Calculated properties

Ag (space group Fm3̄m), diffusion of interstitial N, at the highest saddle for diffusion in three dimensions, N next to 4 Ag by DFT-r2SCAN → ħω of N (softer of two modes perpendicular to the path, fixed host) 60 meV, higher N vibrational frequency ħω normal to the jump path in a rigid host lattice 60 meV